First-principles data

At the r2SCAN level, the (11-20) facet of RbLuO2 (rubidium lutetium oxide) [P63/mmc] (6.8 Å film) shows an IP of 3.1 eV.
At the LDA level, ordered Ba0.5Sr0.5O [P4/mmm] shows a C44 of 42.31 GPa, a Poisson's ratio (Hill) of 0.277, a longitudinal wave velocity of the polycrystalline aggregate of 5.215 km s⁻¹, a vt (polycrystal) of 2.897 km s⁻¹ and a θD^el of 364.0 K.